Computed values

Crystal	Space group	Functional	Bulk modulus B [GPa]
tetragonal Fe$_{4}$Ge$_{3}$Hf$_{2}$Nb$_{2}$Si$_{4}$	I4/mmm	r²SCAN	170